| Crystal | System | Functional | Remark | Oxygen-17 quadrupolar coupling C_Q [MHz] |
|---|---|---|---|---|
| a-InGaZnO4 (cooling rate 270 K/ps) | O atom (bonded to 1 In and 2 Ga; 2.78 Å from the defect) at an O vacancy (charge +2; the missing O was bonded to 1 In, 1 Ga and 1 Zn; nearest metals Ga at 1.7 Å, Zn at 2.4 Å, In at 2.9 Å, Zn at 3.1 Å and In at 3.6 Å) | HSE06 on r2SCAN geometries | such values missed their lab check; a learned potential made the glass; the structure isn't a minimum in HSE06 | 4.87 |